Calculated properties

Q: What does r²SCAN give for monoclinic C₄MoTi₂Zr in No. 12 (biaxially strained by +0.75% in the (001) plane)?
A: The calculated VBM–CBM gap is 0.00 eV.